* 3C-SiC, (B_Si–Al_Si) defect complex, 3C polytype, charge -1, spin 1/2, about Cs symmetry, nucleus: Si with 4 C at 1.88 to 1.90 Å, 1.89 Å from the atom with the most spin, mean of 2 alike: DD-PBE0 on HSE06 geometries (remark: the isotropic part lacks core polarization) isotropic ²⁹Si hyperfine coupling a 18.8 MHz, axial ²⁹Si hyperfine coupling b (A∥ = a + 2b) -0.72 MHz
* monoclinic HfO2, (H_i–W_Hf) defect complex, charge 0, C1 symmetry, local vibrational mode: the 2nd highest of 3, a bend or wag of H across its bond to W: r²SCAN isotope shift of the harmonic wavenumber (D in place of the defect's H) -344.3 cm-1, harmonic H/D wavenumber ratio (D in place of the defect's H) 1.377
* GaN with SiO2 films on its polar faces, O vacancy (charge 0; 1.3 Å into the amorphous SiO2 from the interface at the N face (000-1) of GaN; nearest its centre are Si at 1.3 Å, Si at 1.5 Å and O at 2.2 Å) in a stack: PBEsol on HSE06 geometries (remark: atoms' shifts narrowly missed their lab check; one small model of the interface) initial-state Ga 2p binding-energy shift caused by the defect (one atom 3.3 Å from the defect's centre) 0.01 eV, initial-state O 1s binding-energy shift caused by the defect (one atom 3.5 Å from the defect's centre) -0.02 eV, initial-state Ga 2p binding-energy shift caused by the defect (one atom 3.6 Å from the defect's centre) 0.13 eV, initial-state Ga 2p binding-energy shift caused by the defect (one atom 3.7 Å from the defect's centre) 0.02 eV
* tantalum nitride (TaN) (space group P-6m2), substrate-free layer, 1.3 nm thick, parallel to the (0001) plane, thickness 9 atomic layers, two Ta-terminated surfaces, plus an ordered top-side O adlayer, areal density 6.7 at./nm², T = 300 K, I ∥ [1-100]: RPBE on rescaled r2SCAN geometries (remark: not checked against measurements; a slightly lower magnetic state may exist) ballistic conductance per width (Fermi level shifted by -0.2 eV) 8.40 G₀/nm, ballistic conductance per width (Fermi level shifted by -0.1 eV) 8.35 G₀/nm, ballistic conductance per width (Fermi level shifted by +0.1 eV) 6.35 G₀/nm, ballistic conductance per width (Fermi level shifted by +0.2 eV) 5.08 G₀/nm
* decomposition of SiHCl3* to SiCl3* + H* over silicon-terminated Mo3Si(110) with preadsorbed nitrogen (11.8 atoms/nm²), supercell area of 1.35 nm²: harmonic transition-state theory on r2SCAN+rVV10//rev-vdW-DF2 (remark: the same calculation in rev-vdW-DF2 missed its lab check on clean surfaces' barriers; the layer has a lower arrangement that the search missed; the surface itself rearranges; counts from the reactant's rearranged layer; may include a further rebuilding of the surface) log10 of the reaction probability per collision from the gas (300 °C, if the layer doesn't block it) -4.0
* Ge, (F_i–S_Ge) defect complex, spin magnetic moments of 1 and 0 μB in charge states 0 and -1, respectively: DD-r2SCAN (remark: one charge is never the lowest (negative U); it has rearranged away from the named sites) mass-weighted displacement ΔQ between the charge states (0/-1) 6.61 amu^½ Å, largest displacement of an atom between the charge states (0/-1) 0.81 Å
* gas-phase abstraction Ir(Me-amd)(CO)2 + NH2 → Ir(CH3NC(CH2)NCH3)(CO)2 + NH3, Me-amd: N,N'-dimethylacetamidinate: transition-state theory with Eckart tunneling on ωB97M-V//ωB97X-D3(BJ) (remark: not checked against measurements) log10 of the reaction probability per collision (100 °C, high-pressure limit) -7.7, log10 of the reaction probability per collision (200 °C, high-pressure limit) -7.1, log10 of the reaction probability per collision (300 °C, high-pressure limit) -6.7, log10 of the reaction probability per collision (400 °C, high-pressure limit) -6.3
* interstitial H in amorphous In-W-Zn oxide (In:W:Zn = 3:1:2), 155-atom sample no. 1: r²SCAN (remark: a learned potential made the glass; not checked against measurements) mean energy over all O sites, relative to the most stable form found (charge +1) 0.83 eV, standard deviation of the energy over all O sites (charge +1) 0.46 eV
* hafnium zirconium oxide (HfZrO4) (space group Pc), (Y_Zr–Al_Hf) defect complex, polar orthorhombic phase, Hf and Zr in alternate (001) planes, charge -2, atom: O with 1 Al at 1.86 Å, 1 Hf at 2.07 Å and 1 Y at 2.32 Å, 1.9 Å from the defect: HSE06 ΔSCF on r2SCAN geometries (remark: such values missed their lab check) core-level O 1s binding-energy shift (relative to the same site in the perfect crystal) -0.74 eV, core-level O 1s binding-energy shift (relative to the mean over O's sites in the perfect crystal) -0.98 eV
* amorphous In-Ga-Zn oxide (In:Ga:Zn = 1:3:6), Zn atom (bonded to 4 O; 2.77 Å from the defect) at interstitial H (charge +1; as a hydroxyl; nearest metals Zn at 2.2 Å, Zn at 2.4 Å, Ga at 2.4 Å, In at 2.7 Å and Zn at 2.8 Å): r²SCAN (remark: not checked against measurements; a learned potential made the glass; without the cell's charged background, about 0.2 eV higher per unit of positive charge; with the core hole its sign may differ) initial-state Zn 1s binding-energy shift (relative to its element's mean in the defect-free film) -0.29 eV, initial-state Zn 1s binding-energy shift (relative to the same atom without the defect) 0.01 eV
* copper oxide (Cu2O) (space group Pn-3m), (v_O–Zn_Cu) defect complex, charge +1, atom: O with 3 Cu at 1.86 to 1.87 Å and 1 Zn at 1.93 Å, 1.9 Å from the defect: PBEsol ΔSCF on r2SCAN geometries (remark: such values missed their lab check; less sure, as charge may have moved towards the hole) core-level O 1s binding-energy shift (relative to the perfect crystal) 0.37 eV
* inward diffusive transport of C at the mixed Si–Ti termination of Ti5Si3(0001), C areal density 2.1 nm⁻², from the energetically preferred site in the top 2.15 Å to that 2.15–4.3 Å below the surface: r2SCAN+rVV10 on rescaled rev-vdW-DF2 geometries (remark: not checked against measurements; the slab may have a lower magnetic state) overall barrier (without zero-point energy) 3.82 eV
* gaseous RuO(cymene), cymene: p-cymene: ωB97X-D3(BJ) dipole moment 5.55 D
* a-Ga-Zn-O (cation ratio Ga:Zn = 1:2), Ga atom (bonded to 4 O; 3.37 Å from the defect) at interstitial H (charge -1; as a hydroxyl; nearest metals Zn at 2.5 Å, Zn at 2.6 Å, Ga at 2.7 Å, Zn at 2.7 Å and Ga at 2.7 Å): r²SCAN (remark: such values missed their lab check; a learned potential made the glass; metals trap two of the electrons, and in HSE06 such forms are almost never as stable as charge +1; includes a lasting rearrangement of the glass) quadrupole coupling C_Q of ⁷¹Ga -10.0 MHz, field-gradient asymmetry η 0.77
* bare β-Si3N4(0001), C atom (in C6H18N3Ti; bonded to 3 H and N; one of 6 alike) of reacted Ti(NMe2)4 (split into C6H18N3Ti (on N and Si) and C2H6N (on Si)), coverage 0.67 per nm²: PBEsol ΔSCF on r2SCAN+rVV10 geometries (remark: not checked against measurements; the surface is metastable, as it has a lower form; other products may be lower) core-level C 1s binding-energy shift (relative to C bonded to 3 H and N in gaseous Ti(NMe2)4, a mean over 8 such atoms) 0.27 eV
* SnO2(110) (rutile, fluorinated, F coverage 9.3 nm⁻²), ligand transfer F* + TiCl4 → Cl* + TiFCl3, which hands Cl to a top Sn atom (originally bonded to 5 O and 1 F), 1.29 nm² supercell: transition-state theory on rev-vdW-DF2//r2SCAN+rVV10 (remark: r2SCAN+rVV10 missed its lab check on barriers; a higher saddle may lie on the way; sensitive to the slab's thickness) log10 of the rate of crossing the barrier in s⁻¹ (from the gas at 1 Torr, per free site, 150 °C) -1.0, log10 of the rate of crossing the barrier in s⁻¹ (from the gas at 1 Torr, per free site, 250 °C) -0.7, log10 of the rate of crossing the barrier in s⁻¹ (from the gas at 1 Torr, per free site, 350 °C) -0.5, log10 of the rate constant of crossing the barrier in s⁻¹ (from the adsorbed state, 150 °C) 7.6, log10 of the rate constant of crossing the barrier in s⁻¹ (from the adsorbed state, 250 °C) 8.4, log10 of the rate constant of crossing the barrier in s⁻¹ (from the adsorbed state, 350 °C) 9.0
* amorphous indium gallium zinc oxide with an atomic ratio of In:Ga:Zn = 5:1:3, O atom (bonded to 2 In and 1 Zn; 3.09 Å from the defect) at an O vacancy holding one H (charge -1; as H on metal; the missing O was bonded to 1 In, 1 Ga and 1 Zn; nearest metals Zn at 1.5 Å, In at 2.1 Å, Ga at 2.5 Å, Zn at 3.3 Å and Zn at 3.4 Å): r²SCAN (remark: such values missed their lab check; a learned potential made the glass; it may ionize in a larger cell; metals trap two of the electrons, and in HSE06 such forms are almost never as stable as charge +1) quadrupole coupling C_Q of ¹⁷O 4.18 MHz, field-gradient asymmetry η 0.25
* V_O defect in the interface region of Al2O3 on In0.5Ga0.5As(110), 5.5 Å into the amorphous Al2O3 from interface 2, the lower (110) face of In0.5Ga0.5As against Al2O3, at a site bonded to 3 Al: TASK (remark: one site in one model; shallow levels aren't counted) stable charge across the gap of In0.5Ga0.5As 0.00 e
* first transition state in the aqueous oxidation of the Si-H bond of Si(SiH3)2(OH)-H (a cluster model of silicon) by peracetic acid with HF, 3 further explicit waters, etchant at 1 mol/L, its parts already together, multistep oxidation; at this point: Si-O forms and H transfer: B3LYP-D4/C-PCM Si-H distance (bond to the leaving group) 1.481 Å, magnitude of the imaginary frequency 134 cm-1, Si-O distance (forming bond) 2.086 Å, angle between the forming bond and the bond to the leaving group 78 degrees
* SiCl3I* dissociation to SiCl3* and I* on C54-phase TiSi2(131) with mixed Si/Ti termination (indexed with a < b < c): RPBE//rev-vdW-DF2 (remark: an adsorbate has partly split; it probably has a faster way to split) activation barrier from the adsorbed reactant 0.07 eV
* SiH2I2 + HBr → SiHBrI2 + H2 (gas-phase protonolysis): ωB97M-V//ωB97X-D3(BJ) reaction enthalpy at 298 K -71.6 kJ/mol, Gibbs energy of reaction at 100 °C and 1 bar -63.2 kJ/mol, Gibbs energy of reaction at 200 °C and 1 bar -61.0 kJ/mol, Gibbs energy of reaction at 300 °C and 1 bar -58.9 kJ/mol, Gibbs energy of reaction at 400 °C and 1 bar -57.0 kJ/mol
* tetragonal SrTiO3 (space group I4/mcm), Ru on Ti's site, net spin 1 μB at charge -1 and 0 μB at charge -2: HISS (remark: depends on the cell's size; may include a distortion of the host itself; this method missed its lab check) transition level above valence band (-1/-2) 3.35 eV, transition level below conduction band (-1/-2) 0.71 eV
* niobium nitride (Nb2N) (space group P-31m), Sn_N, lowest of the nonequivalent sites, elemental-reference or zero-vacancy-energy bounds for the rich limits, equilibrium with other compounds disregarded: RPBE on r2SCAN geometries (remark: not checked against measurements) solution energy (Nb-rich, Sn from bulk Sn) 5.90 eV, solution energy (N-rich, Sn from bulk Sn) 8.34 eV
* bare hexagonal La2O3(0001), ordered monolayer of the alcohol C4H10O (R-OH → RO* + H*, R = butyl, H* on a surface anion): rev-vdW-DF2 (remark: not checked against measurements; a small difference, which magnifies errors; at one density or more, includes a rearrangement of the surface) reaction energy per added molecule (on going from 2.99 to 3.74 per nm², negative if favourable) -1.6 eV, reaction energy per added molecule (on going from 3.74 to 4.99 per nm², negative if favourable) -1.4 eV
* gallium arsenide (GaAs), (v_Ga–B_Ga) defect complex, charge -2, spin 1/2, about Cs symmetry, nucleus: As with 3 Ga at 2.42 to 2.45 Å, 3.78 Å from the atom with the most spin, mean of 2 alike: DD-PBE0 on HSE06 geometries (remark: the isotropic part lacks core polarization) isotropic ⁷⁵As hyperfine coupling a 118 MHz, axial ⁷⁵As hyperfine coupling b (A∥ = a + 2b) 14.2 MHz
* Ta at the Σ3 (111)[1-10] symmetric tilt grain boundary (coherent twin) in fcc Ir, substituting for Ir, 3.12 solute atoms per nm²: PBEsol + Landauer transport (remark: the same calculation in r2SCAN missed its lab check on pure metals' clean boundaries; may not be converged) specific resistance added to the clean boundary's 0.204 fΩ m², specific resistance 0.300 fΩ m², mean electron reflection probability 36.5 %, Landauer conductance per area 1.214 ×10¹⁵ S/m²
* bare TiN(100), Si atom (in C4H13N2Si; bonded to H and 2 N, and to Ti of the surface) of the adsorbed product of the step SiH(NMe2)3 → SiH(NMe2)2* + NMe2*, coverage 0.86 per nm²: PBEsol ΔSCF on r2SCAN+rVV10 geometries (remark: not checked against measurements; the program warned about the relaxation's electronic state; the product may have lower forms; the hole is probably overscreened in this small cell) core-level Si 2p3/2 binding-energy shift (relative to Si bonded to H and 3 N in gaseous SiH(NMe2)3, after adding the adsorbate-free surface's work function) -2.96 eV
* a-SiO2 with 4.1 surface OH sites per nm², etch step (*O)2SiF2 + H(g) → (*O)SiF2• + *OH (H• breaking the Si-O back bond, from the O side; once the site has reacted with 1 HF), site with one Si having initial d(Si–F) = 1.57, 1.58 Å and d(Si–O) = 1.60, 1.61 Å, breaking the 1.61 Å bond, cell area 1.45 nm²: HSE06-D3(BJ)//r2SCAN+rVV10 with a CCSD(T) cluster correction (remark: not checked against measurements; one patch of a glass that a learned potential made; one site of one small amorphous model; the surface is metastable, as it has a lower form) adsorption energy before reaction (negative if bound) -0.02 eV
* otherwise Cl-passivated Si(001)-(2 × 1) surface, reaction F* + H* → HF(g) (recombinative desorption) at the two atoms of one dimer (Ge-F and Ge-H), cell area 2.36 nm²: HSE06-D3(BJ)//r2SCAN+rVV10 (remark: r2SCAN+rVV10 missed its lab check on barriers) activation barrier 1.83 eV, reverse barrier (from the adsorbed products) 0.51 eV
* NH2/H-terminated AlN(10-10) (one NH2 per surface Al, one H per surface N), etch step *Al + *NH2 + HCl(g) → *Al-Cl + NH3(g) (HCl turning NH2 into NH3; once the site has reacted with 1 HCl), cell area 0.93 nm²: HSE06-D3(BJ)//r2SCAN+rVV10 (remark: not checked against measurements; includes the relief of any strain from the step before; no saddle was found) activation barrier (from the adsorbed state) 3.02 eV
* Si, (Mn_i–Au_Si) defect complex, charge -1, spin 5/2, about C3v symmetry, nucleus: Mn with 9 Si at 2.50 to 2.76 Å and 1 Au at 2.52 Å, part of the defect and with the most spin: HSE06 (remark: sensitive to the k-mesh) net spin on the atom (in its Voronoi cell) 4.169 electrons, net s spin on the atom (in its PAW sphere) 0.041 electrons, net p spin on the atom (in its PAW sphere) 0.035 electrons, net d spin on the atom (in its PAW sphere) 3.964 electrons
* reactant-side complex in the gas-phase protolytic ligand exchange ZrCl4 + CH3C(O)OH → Zr(CH3C(O)O)Cl3 + HCl, spin-zero state: ωB97X-D3(BJ) entropy at 298 K and 1 bar relative to the separated reactants -155.0 J/(mol K), total Hirshfeld charge on the first reactant's atoms -0.21 e